Calculated properties

compound & system & theory & remark & result \\
\hline
TiN(100) (clean surface) & MoCl5 adsorbed on a full inhibitor layer of isopropanol (bound by iPrOH → C3H7O* + ½ H2; 5.0 per nm²), less one molecule per cell,, 1.78 nm² slab cell, gas phase at 10 Pa & transition-state theory on r2SCAN+rVV10 & not checked against measurements; with estimated vibrations & log10(equilibrium coverage) of the molecularly adsorbed species at 400 °C, as a fraction of sites and with reactions neglected 0.0 \\
pristine Ru(0001) & tris(acetylacetonato)rhodium adsorbed on a full inhibitor layer of aniline (bound by aniline → C6H6N* + ½ H2; 1.9 per nm²), less one molecule per cell,, simulation cell cross-section 1.57 nm² & r2SCAN+rVV10 & not checked against measurements & energy of molecular adsorption, with negative values meaning bound -1.89 eV \\
amorphous HfO$_2$ surface bearing 6.7 OH groups per nm² & reaction [C6H5FN]* + HfCl4 → Cl* + [C6H5FN]HfCl3 at a full inhibitor layer of FC6H4NH2 (bound by FC6H4NH2 + OH* → C6H5NF* + H2O; 3.3 per nm²), 1.19 nm² slab cell, gas phase at 10 Pa & transition-state theory on optB88-vdW//r2SCAN+rVV10 & not checked against measurements; from a constrained structure, not a true saddle; one patch of a glass that a learned potential made; the constraint may raise the top; with estimated vibrations & common logarithm of the forward reaction rate coefficient (per second, from the adsorbed state) at 250 °C 6.8 \\
amorphous SiO$_2$ after drying, with exposed, strained Si and a free OH coverage of 1.4 per nm² & reaction O-H* + HfCl4 → O-HfCl3* + HCl at a full inhibitor layer of (dimethylamino)trimethylsilane (bound by SiMe3(NMe2) → SiC3H9* + C2H6N*; 0.7 per nm²), 1.45 nm² slab cell, gas phase at 10 Pa & transition-state theory on HSE06-D3(BJ)//r2SCAN+rVV10 & not checked against measurements; one patch of a glass that a learned potential made; the slab has a lower form; with estimated vibrations & Arrhenius parameter E$_a$ for the rate constant from the adsorbed state at 250 °C 0.60 eV; common logarithm of the forward reaction rate coefficient (per second, from the adsorbed state) at 250 °C 8.0; log10 k$_r$ (reverse reaction, k$_r$ in s⁻¹) at 250 °C 9.5; log10 of the reactive sticking coefficient at 250 °C -0.6 \\
(2×1)-O/W(110) with 1/2 ML of O at 3-fold sites & bis(ethylcyclopentadienyl)ruthenium adsorbed on a full inhibitor layer of aniline (bound by aniline → C6H6N* + ½ H2; 3.5 per nm²), simulation cell cross-section 1.70 nm² & r2SCAN+rVV10 & not checked against measurements & energy of molecular adsorption, with negative values meaning bound -0.57 eV \\